Simulation summary

ScTa4C4 (I4/m)
functional: DFT-r2SCAN
formation energy: -0.78 eV/atom

Ag<sub>8</sub>Cu<sub>8</sub>Zn<sub>7</sub>ZrSn<sub>8</sub>Se<sub>32</sub> (I-4)
functional: r2SCAN+rVV10
formation energy: -0.43 eV/atom

BaPd2Ga (Pnma)
functional: r2SCAN+rVV10
formation energy: -0.65 eV/atom

Ta<sub>6</sub>Al<sub>7</sub> (R-3m)
functional: DFT-r2SCAN
formation energy: -0.31 eV/atom